Calculated properties

S3 Sb4 in R-3m, rhombohedral was studied in r2SCAN+rVV10, where its Re(ε) at 633 nm equals 25 and its imaginary permittivity ε″ at 633 nm equals 18. Within DFT-r2SCAN, In2 Sr3 Zn3 in Cmcm, orthorhombic is found to have a Re(ε) at 633 nm of -5.7 and an imaginary permittivity ε″ at 633 nm of 17.